crystal  system  theory  remark  result
freestanding (-111)-oriented monoclinic Hf0.5Zr0.5O2 (P21/c) thin film with a thickness of 6 cation layers  Hf and Zr in alternate planes, bare, doped with 1 La for Hf and 1 interstitial H per 44 Å² cell, dopants in the second cation layer  one-shot HSE06 on r²SCAN+rVV10 orbitals and geometries  not checked against measurements  dopant solution energy (H2O and hexagonal La2O3 consumed, monoclinic HfO2 formed) 0.945 eV per La
freestanding (001)-oriented monoclinic HfO2 (P21/c) thin film with a thickness of 6 cation layers  2×1 cell, bare, doped with 2 La for Hf and 1 O vacancy per 53 Å² cell, dopants in the outermost cation layer  PBEsol on r²SCAN+rVV10 geometries  not checked against measurements; includes a lasting rearrangement of the host  La solution energy with hexagonal La2O3 as reactant and monoclinic HfO2 as product -0.895 eV per La; vacuum-level step change ΔΔE_vac (doped minus undoped, dopant side minus opposite side) -1.74 eV